Simulation summary

Q: What does DFT-PBEsol give for Sn substituting for Bi in GdBiO4 (C2/c) (1 in 4)?
A: The substitutional energy is -0.89 eV.

Task: estimate the BEEF-vdW result for Sc6RuIr4 (Immm).
Answer: E_f -0.87 eV/atom

Task: estimate the DFT-PBEsol result for the (100) facet of tetragonal Sn₃Ge₂Si (I-4m2) (6.5 Å layer with hydrogen surface passivation).
Answer: valence band maximum below the vacuum level 4.63 eV

Task: estimate the SevenNet-l3i5 (machine-learned potential) result for orthorhombic Al₃Tl₆AgMg₂Ca₃ (F222) (remark: doubtful: it relaxed to a cell whose proportions differ from the given one's by over 8%).
Answer: E_f -0.11 eV/atom

Task: estimate the DFT-PBEsol result for the (101) facet of tetragonal Co₄LaCaGe₄ (P4/mmm) (7.4 Å slab).
Answer: work function Φ 4.34 eV

Task: estimate the rSCAN result for an atomically thin sheet of InSe.
Answer: CBM effective mass 0.19 m_0

Task: estimate the DFT-HSE06 result for tetragonal CoCr₂B₂ (P4/mbm).
Answer: net spin moment 0.99 μB per atom

Q: What does HISS give for Cu2AlTeSe2 (Cm)?
A: The electronic density of states near the Fermi level (within about 0.4 eV) is 0.442 states/eV per atom.

Task: estimate the HSEsol result for neutral interstitial selenium (Seᵢ) in trigonal KAsSeO₆ (P312) (27-site supercell).
Answer: calculated largest energy gap near the Fermi level 2.860 eV and calculated energy gap between occupied and unoccupied states 2.860 eV

Q: What does vdW-DF-cx give for a neutral Au vacancy (site 1 of 4) in Au4Ag5InSn2 (P3m1) (48-atom cell, from the pure elements) (remark: doubtful: it includes the strain energy of another functional's geometry)?
A: The E_f is 1.23 eV.

Q: What does DFT-r2SCAN give for the (110) facet of tetragonal Cu₃Ag (P4/mmm) (3.8 Å slab)?
A: The nearest-neighbor distance averaged over all atoms is 2.452 angstrom, the film thickness (nucleus to nucleus) is 2.095 angstrom and the shortest interatomic distance is 2.371 angstrom.

Q: What does DFT-HSE06 give for nickel substituting for manganese (Ni_Mn) in tetragonal Pt₃MnY₂Si₄ (P-4m2) (1 out of 4)?
A: The electronic density of states near the Fermi level (within about 0.4 eV) is 0.309 states/eV per atom, the degree of spin polarisation around E_F is -0.74 %, the net spin magnetic moment per cell is 12.3 μ_B and the largest local magnetic moment (spin contribution) is 4.040 μ_B.

Task: estimate the PET-MAD-S 1.6 (machine-learned potential) result for the (001) facet of cubic AlMo (Fd-3m) (9.3 Å slab).
Answer: surface energy 2.49 J/m²

Task: estimate the DFT-r2SCAN result for the (10-10) facet of hexagonal InLaO₃ (P6₃/mmc) (13.2 Å slab).
Answer: valence band maximum below the vacuum level 5.60 eV

Q: What does r²SCAN+SOC give for Pb substituting for In (site 2 of 3) in In3GaAl2As6 (Cm) (1 in 9) (remark: doubtful: it includes the strain energy of another functional's geometry)?
A: The substitutional energy is 1.64 eV.

Task: estimate the DFT-HSE06 result for cubic double perovskite NbCrSr₂O₆ (remark: not the ground state).
Answer: net spin moment 0.30 μB per atom

Q: What does r²SCAN+D3(BJ) give for the (100) facet of monoclinic SnCuPt₄ (C2/m) (6.6 Å slab)?
A: The surface energy is 1.92 J/m².

Q: What does DFT-r2SCAN give for the (0001) surface of Rh2In3 (P-3m1) (16.4 Å film)?
A: The surface energy is 1.02 J/m².

Task: estimate the DFT-r2SCAN result for silver substituting for iridium (Ag_Ir) in cubic IrFe₂Ti (F-43m) (1 out of 8) (remark: doubtful).
Answer: substitutional energy 2.52 eV

Task: estimate the DFT (LDA) result for lead substituting for magnesium (Pb_Mg) in orthorhombic MgSiO₃ perovskite (1 out of 8) (remark: doubtful: it includes the strain energy of another functional's geometry).
Answer: substitutional energy 6.74 eV

Q: What does DFT-r2SCAN give for the neutral arsenic vacancy (V_As) (site 1 of 6) in monoclinic Al₃InPAs₃ (Pm) (32-site supercell)?
A: The mean outward relaxation of the nearest neighbours around the defect is -0.191 angstrom and the largest atomic shift in the host crystal is 0.519 angstrom.

Q: What does DFT (LDA) give for tantalum substituting for zirconium (Ta_Zr) in trigonal Bi₂ZrHf₃P₂ (P3m1) (1 out of 4)?
A: The electronic density of states near the Fermi level (within about 0.4 eV) is 0.298 states/eV per atom.

Task: estimate the DFT-r2SCAN result for monoclinic InAu₅ (P2/m).
Answer: electronic density of states near the Fermi level (within about 0.4 eV) 0.295 states/eV per atom

Task: estimate the HISS result for the neutral rhodium vacancy (V_Rh) in monoclinic Ca₂RhGeSn (C2/m) (30-site supercell).
Answer: electronic density of states near the Fermi level (within about 0.4 eV) 0.349 states/eV per atom

Task: estimate the r²SCAN+rVV10 result for the (101) facet of tetragonal NbCoGe₂ (P4/nmm) (13.5 Å slab).
Answer: surface energy 2.09 J/m²

When undoped TaNO (P21/c) is measured, the band gap is 2.5 eV (approximate value).
Task: estimate the r²SCAN-L result for phosphorus substituting for nitrogen (P_N) in baddeleyite-type TaNO (doped with 4.17% phosphorus).
Answer: calculated largest energy gap near the Fermi level 1.531 eV and calculated energy gap between occupied and unoccupied states 1.531 eV

Q: What does DFT-r2SCAN give for zinc substituting for indium (Zn_In) (site 1 of 2) in monoclinic Al₃Ga₃In₂P₈ (Pm) (1 out of 4)?
A: The substitutional energy is 0.68 eV.

Task: estimate the DFT-r2SCAN result for the neutral scandium vacancy (V_Sc) (next to 8 In and 4 Sc) in tetragonal AlIn₂Sc₃ (P4/mmm) (24-site supercell).
Answer: electronic density of states near the Fermi level (within about 0.4 eV) 0.677 states/eV per atom

Q: What does DFT-r2SCAN give for PtS (Fm-3m)?
A: The Hill-averaged Poisson ratio is 0.390, the longitudinal sound speed in the polycrystalline material is 4.298 km/s, the transverse sound velocity v_t of the polycrystalline aggregate is 1.827 km/s and the Debye temperature derived from elastic moduli is 245.0 K.

Task: estimate the r²SCAN+SOC result for neutral interstitial gold (Auᵢ) in triclinic Zn₈Au₃La₃ (P-1) (28-site supercell).
Answer: electronic density of states near the Fermi level (within about 0.4 eV) 0.458 states/eV per atom

Task: estimate the DFT-r2SCAN result for the (100) facet of tetragonal PdZr₂Ge₂ (P4/mbm) (13.2 Å slab).
Answer: nearest-neighbor distance averaged over all atoms 2.616 angstrom, film thickness (nucleus to nucleus) 12.10 angstrom and shortest interatomic distance 2.483 angstrom

Task: estimate the SOGGA result for the (100) facet of orthorhombic GaInPSb (Pmm2) (6.3 Å slab).
Answer: calculated bandgap 0.00 eV